Calculated properties

According to LDA, Ga₂InPAs₂ in P3m1, No. 156 (+1% uniaxial strain along [11-20]) has an E_strain of 0.669 meV atom⁻¹ and a uniaxial tensile stress (negative in compression) of 0.932 GPa.

At the Stillinger-Weber (force field) level, ordered Hg₀.₅Zn₀.₅S in P3m1, No. 156 (-0.8% biaxial strain in the (0001) plane) shows an E_strain of 1.213 meV atom⁻¹ and an average of the two in-plane principal stresses (tension taken as positive) of -1.086 GPa.

At the PBE level, K2TaNbO6 in P4/mmm (+1.2% uniaxial strain along [001]) shows an E_strain of 2.109 meV atom⁻¹ and a uniaxial tensile stress (negative in compression) of 4.207 GPa.

According to PET-OMat-S (machine-learned potential), In₃Ni₂ in P3̄m1, No. 164 (+2% biaxial strain in the (0001) plane, other dimensions held) has an E_strain of 8.916 meV atom⁻¹ and an average of the two in-plane principal stresses (tension taken as positive) of 3.722 GPa.

According to LDA, a two-dimensional crystal of ordered PbS₀.₅Se₀.₅ (+1% uniaxial strain in its plane, at right angles to a shortest lattice vector) (remark: doubtful: it includes the strain energy of another functional's geometry) has an E_strain of 3.948 meV atom⁻¹.

According to PBE, HgAs₂O₆ in P3̄1m, No. 162 (+2.25% biaxial strain in the (0001) plane) has an E_strain of 12.25 meV atom⁻¹ and an average of the two in-plane principal stresses (tension taken as positive) of 7.120 GPa.

According to EAM (force field), Ni₂PdFe₃ in C2/m, No. 12 (+2% biaxial strain in the (001) plane) has an E_strain of 7.347 meV atom⁻¹ and an average of the two in-plane principal stresses (tension taken as positive) of 4.736 GPa.

At the PBEsol level, CuPt-ordered In₀.₅Ga₀.₅Sb (+2% uniaxial strain along [11-20]) shows an E_strain of 2.235 meV atom⁻¹ and a uniaxial tensile stress (negative in compression) of 1.140 GPa.

At the PBE level, W₂GaCuO₈ in P2, No. 3 (+1.5% biaxial strain in the (010) plane, other dimensions held) shows an E_strain of 4.952 meV atom⁻¹ and an average of the two in-plane principal stresses (tension taken as positive) of 5.054 GPa.

At the optB88-vdW level, GeBi₂Te₄ in R3m, No. 160 (-1.5% biaxial strain in the (0001) plane) shows an E_strain of 2.999 meV atom⁻¹ and an average of the two in-plane principal stresses (tension taken as positive) of -0.936 GPa.

At the CHGNet 0.3.0 (machine-learned potential) level, ordered Hf₀.₅Ti₀.₅Si in P2₁/m, No. 11 (+2.25% shear strain between [010] and [100]) shows an E_strain of 1.045 meV atom⁻¹ and a shear stress σ_s of 0.925 GPa.

At the WC level, GaAlSb2 in P-4m2 (+3% uniaxial strain along [110]) shows an E_strain of 4.627 meV atom⁻¹ and a uniaxial tensile stress (negative in compression) of 1.763 GPa.

At the r2SCAN+D3(BJ)-ATM level, ZrPtS4 in P2/m (+1.6% biaxial strain in the (100) plane) shows an E_strain of 4.785 meV atom⁻¹ and an average of the two in-plane principal stresses (tension taken as positive) of 2.260 GPa.

According to MACE-MPA-0 (machine-learned potential), ordered Sc₀.₅In₀.₅N in R3̄m, No. 166 (+2% biaxial strain in the (0001) plane, other dimensions held) has an E_strain of 12.80 meV atom⁻¹ and an average of the two in-plane principal stresses (tension taken as positive) of 7.940 GPa.

At the LDA level, SnSSe in C2/m, No. 12 (+2% uniaxial strain along [010], other dimensions held) shows an E_strain of 3.180 meV atom⁻¹ and a uniaxial tensile stress (negative in compression) of 2.226 GPa.

At the MACE-MPA-0 (machine-learned potential) level, PbGaAu₂Li₄ in R3m, No. 160 (-3% biaxial strain in the (10-10) plane) shows an E_strain of 7.443 meV atom⁻¹ and an average of the two in-plane principal stresses (tension taken as positive) of -2.359 GPa.

According to PET-MAD-S 1.6 (machine-learned potential), zinc silicon nitride (ZnSiN₂) in P3m1, No. 156 (+3% biaxial strain in the (11-20) plane) has an E_strain of 21.83 meV atom⁻¹ and an average of the two in-plane principal stresses (tension taken as positive) of 10.56 GPa.

According to PET-OMat-S (machine-learned potential), NiCo₄Hf₅ in P4/mmm, No. 123 (+3% biaxial strain in the (001) plane) has an E_strain of 18.38 meV atom⁻¹ and an average of the two in-plane principal stresses (tension taken as positive) of 6.114 GPa.

According to PBE, rock-salt cesium bromide (-1.5% biaxial strain in the (001) plane) has an E_strain of 1.987 meV atom⁻¹ and an average of the two in-plane principal stresses (tension taken as positive) of -0.439 GPa.

According to PET-OMat-S (machine-learned potential), BiCsO₃ in Pm3̄m, No. 221 (-2.4% uniaxial strain along [001]) has an E_strain of 5.515 meV atom⁻¹ and a uniaxial tensile stress (negative in compression) of -4.448 GPa.

According to PET-OMat-S (machine-learned potential), a two-dimensional crystal of MoWSe₃Te (-0.75% uniaxial strain along a shortest lattice vector) has an E_strain of 0.537 meV atom⁻¹ and a σ_2D (uniaxial, tensile positive) of -0.706 N/m.

According to PBEsol, CrSi2-type tantalum digermanide (+3% uniaxial strain along [0001], other dimensions held) (remark: doubtful) has an E_strain of 17.49 meV atom⁻¹.

At the CHGNet 0.3.0+D3(BJ) (machine-learned potential) level, InAlN2 in P3m1 (+0.8% biaxial strain in the (0001) plane) shows an E_strain of 1.269 meV atom⁻¹ and an average of the two in-plane principal stresses (tension taken as positive) of 1.933 GPa.

According to CHGNet 0.3.0 (machine-learned potential), SnGe in F-43m (+1% uniaxial strain along [111], other dimensions held) has an E_strain of 0.362 meV atom⁻¹ and a uniaxial tensile stress (negative in compression) of 0.408 GPa.

At the PET-OMat-S (machine-learned potential) level, Cr4AlSnC2 in P-6m2 (-2.4% biaxial strain in the (0001) plane) shows an E_strain of 11.45 meV atom⁻¹ and an average of the two in-plane principal stresses (tension taken as positive) of -6.631 GPa.

According to PET-OMat-S (machine-learned potential), tetragonal perovskite lead titanium oxide (-2% biaxial strain in the (001) plane) has an E_strain of 6.048 meV atom⁻¹ and an average of the two in-plane principal stresses (tension taken as positive) of -3.523 GPa.

According to MACE-MPA-0 (machine-learned potential), bismuth oxyselenide (Bi₂O₂Se) in I4/mmm, No. 139 (-0.8% biaxial strain in the (001) plane) has an E_strain of 1.412 meV atom⁻¹ and an average of the two in-plane principal stresses (tension taken as positive) of -1.488 GPa.

According to PBE, Pt₂BaS₃ in P4₁2₁2, No. 92 (-1.6% biaxial strain in the (001) plane) has an E_strain of 3.817 meV atom⁻¹ and an average of the two in-plane principal stresses (tension taken as positive) of -1.479 GPa.

At the RPBE level, Ti₂LaKO₆ in Amm2, No. 38 (+1% biaxial strain in the (001) plane) shows an E_strain of 2.055 meV atom⁻¹ and an average of the two in-plane principal stresses (tension taken as positive) of 2.888 GPa.

According to PET-OMat-S (machine-learned potential), CuPt-ordered InP₀.₅As₀.₅ (-1% biaxial strain in the (0001) plane) has an E_strain of 1.993 meV atom⁻¹ and an average of the two in-plane principal stresses (tension taken as positive) of -1.173 GPa.

At the PET-OMat-S (machine-learned potential) level, Sc3Ta3Cd2 in P-4m2 (+2% biaxial strain in the (100) plane, other dimensions held) shows an E_strain of 9.084 meV atom⁻¹ and an average of the two in-plane principal stresses (tension taken as positive) of 3.467 GPa.

At the PET-MAD-S 1.6+D3(BJ) (machine-learned potential) level, a two-dimensional crystal of ordered In₀.₇₅Ga₀.₂₅Se (+4% biaxial strain in its plane) shows an E_strain of 23.44 meV atom⁻¹ and an average in-plane stress σ_2D (+ tensile, − compressive) of 2.543 N/m.